Simulation summary

GGA-PBEsol run on FeSi₂ (P4/mmm), silicon atoms randomly occupying iron lattice sites, 6.2 per 100 lattice sites, i.e. 19% of the Fe sublattice, ferromagnetic initialization (remark: a cell changed shape, which a film might not allow) finished: typical Fe–Fe nearest-neighbor distance = 2.69 angstrom, typical nearest-neighbor distance from Fe to Si = 2.28 angstrom, typical Si–Si nearest-neighbor distance = 2.36 angstrom